DFT-PBEsol gives orthorhombic ordered ZnS0.25Se0.75 (Amm2, No. 38) a CBM effective mass of 0.11 m0.

DFT-r2SCAN predicts that GeSi13 (Cm) (remark: doubtful) has a CBM effective mass of 0.26 m0.

DFT-r2SCAN gives monoclinic Ca5P8 (C2/m, No. 12) (+2% (001) biaxial strain, out-of-plane dimension fixed) a CBM effective mass of 0.52 m0.

DFT-r2SCAN gives sanmartinite (ZnWO4) (20 GPa) a CBM effective mass of 1.42 m0.

DFT-HSE06 gives trigonal ZrTi2Pt3Si3 (P3m1, No. 156) (remark: doubtful: the result may have an error that comes from the set-up or the analysis) a CBM effective mass of 0.72 m0.

DFT-r2SCAN gives triclinic C7H11NO5 (P-1, No. 2) (ε = +2% along [010], all other strain components zero) (remark: doubtful) a CBM effective mass of 6.68 m0.

r2SCAN+D3(BJ) gives cubic Ne (Fm-3m, No. 225) (4.5 GPa) a CBM effective mass of 0.70 m0. In experiments on Ne (solid, Fm-3m) at ambient pressure, the electron mass is 0.5 m_e (from Wannier series of Xe impurity, impurity exciton spectra).

GLLB-SC predicts that triclinic SiO2 (P1, No. 1) (under uniaxial strain of -1% in the [100] direction) has a CBM effective mass of 0.64 m0. Measurements on SiO2 (amorphous) find an electron mass of 0.5 m_e (film, tunnelling effective mass, thermally grown thin oxide, Fowler-Nordheim tunnelling).

mBEEF predicts that Ca2BiNbO6 (C2/m) (-2% uniaxial strain along [010]) has a CBM effective mass of 0.48 m0.

TPSS predicts that trigonal Ba2PbTe3 (P-3m1, No. 164) ((0001)-plane biaxial strain: -1%) has a CBM effective mass of 0.26 m0.

PBEsol+SOC gives C6H23N3NiO7Te (P-1) a CBM effective mass of 3.05 m0.

DFT-r2SCAN predicts that rhombohedral InGaMgO4 (R3m, No. 160) (+1.6% (0001) biaxial strain, out-of-plane dimension fixed) has a CBM effective mass of 0.26 m0.

r2SCAN+rVV10 predicts that trigonal Hf2Sn3S6Se4 (P3m1, No. 156) has a CBM effective mass of 0.52 m0.

DFT-PBEsol gives rhombohedral Sr2NCl (R-3m, No. 166) a CBM effective mass of 0.53 m0.

rev-vdW-DF2 gives monoclinic Ca5Se2I6 (C2/m, No. 12) a CBM effective mass of 0.65 m0.

DFT-PBEsol gives wolframite-type GaTaO4 (P2/c, No. 13) ((010)-plane biaxial strain: +2%) a CBM effective mass of 0.91 m0.

r2SCAN+rVV10 gives monoclinic C8H8N2O2 (C2/c, No. 15) (3 GPa) a CBM effective mass of 1.59 m0.

DFT-PBEsol predicts that LiAg2TaSe4 (P-42m) has a CBM effective mass of 1.03 m0.

LAK predicts that tetragonal MgIn2SiN4 (I-42m, No. 121) has a CBM effective mass of 0.23 m0.

DFT (LDA) predicts that h-BN (P63/mmc) (-1.2% uniaxial strain along [1-100]) has a CBM effective mass of 0.50 m0.

DFT-r2SCAN gives monoclinic ordered Ga0.4Sc0.6N (C2/m, No. 12) ((010)-plane biaxial strain: +2%) (remark: doubtful) a CBM effective mass of 0.49 m0.

TM predicts that cubic FrKLaAgCl6 (F-43m, No. 216) has a CBM effective mass of 0.45 m0.

DFT-PBEsol gives HgPbS2 (P-4m2) a CBM effective mass of 0.26 m0.

DFT (LDA) predicts that rhombohedral Mg2ScBiO6 (R3, No. 146) has a CBM effective mass of 0.50 m0.

DFT-r2SCAN predicts that vacancy-ordered double perovskite Cs2PtI6 has a CBM effective mass of 0.41 m0.

DFT-r2SCAN gives BaCu2TiS4 (I222) (at 3 GPa) a CBM effective mass of 0.75 m0.

DFT-r2SCAN gives orthorhombic Sc2O3 (Pbca, No. 61) ((100)-plane biaxial strain: +3.6%) (remark: doubtful: the result may have an error that comes from the set-up or the analysis) a CBM effective mass of 2.71 m0.

DFT-HSE06 gives trigonal YGeTaO6 (P312, No. 149) ((0001)-plane biaxial strain: -3%) (remark: doubtful) a CBM effective mass of 0.76 m0.

DFT-r2SCAN predicts that tetragonal Sr3PbS4 (P4/mmm, No. 123) has a CBM effective mass of 0.23 m0.

WC predicts that monoclinic ordered Cd0.5Hg0.25Zn0.25S (Cm, No. 8) has a CBM effective mass of 0.11 m0.

DFT-PBEsol predicts that tetragonal ordered Sc0.25Ga0.5Al0.25N (I-4, No. 82) has a CBM effective mass of 0.38 m0.

GLLB-SC gives a sheet of NbSe2Cl2 (+2% uniaxial strain in its plane, at right angles to a shortest lattice vector, other dimensions held) a CBM effective mass of 1.45 m0.